DFT results

Compound, Symmetry, Functional, Result
Au4InBi2Sb, I4/mmm, r²SCAN+rVV10, interband ε2 (0.5 eV) 128; interband ε2 (0.75 eV) 78; interband ε2 (1 eV) 47; interband ε2 (1.25 eV) 32; interband ε2 (1.5 eV) 28; interband ε2 (2 eV) 18
Mg3Au2In, Pmc2_1, r2SCAN, absorption of a small sphere in water (400 to 700 nm) 13 μm²/μm³; absorption of a small sphere in water (700 to 1350 nm) 2.2 μm²/μm³
Ba2InPaS6, P2_1/c, r²SCAN+rVV10, computed least direct gap 2.10 eV; computed band gap with spin-orbit coupling 1.93 eV
CuGaBr4, P-42c, r²SCAN+rVV10, energy above hull 0.0 meV/atom; cohesive energy 2.94 eV/atom; density 4.49 g/cm³
CsCaYCl6, P312, r²SCAN+rVV10, quadrupole coupling size (Cl) 5.46 MHz; highest NQR line (Cl) 3.12 MHz
Ca2Pd4ZnGe3, P-4m2, r2SCAN, states at the Fermi level 0.47 per eV per atom
Sr2Rh5B4, Fmmm, r2SCAN, unscreened plasma energy of free electrons 3.28 eV; least unscreened plasma energy over polarisations 3.07 eV; lowest plasmon 12.97 eV; plasmonic quality −ε1/ε2 at 633 nm 0.01; sunlight absorbed by an opaque piece 49 %; daylight through a 10 nm film 30 %
CoCu3Be4, P4/mmm, r2SCAN, resistivity times mean free path along worst axis 15.8 ×10⁻¹⁶ Ω m²